Simulation summary

With LAK on r²SCAN geometries, we obtain for an O atom (bonded to 1 In, 1 Ga and 1 Zn; 3.05 Å from the defect) at an O vacancy (charge 0; the missing O was bonded to 2 Ga and 1 Zn; nearest metals Ga at 1.6 Å, Ga at 1.6 Å, Zn at 2.4 Å, Zn at 3.2 Å and Zn at 3.6 Å) in amorphous In-Ga-Zn oxide (In:Ga:Zn = 1:1:2) (remark: such values missed their lab check; a learned potential made the glass) a quadrupole coupling C_Q of ¹⁷O of 4.97 MHz.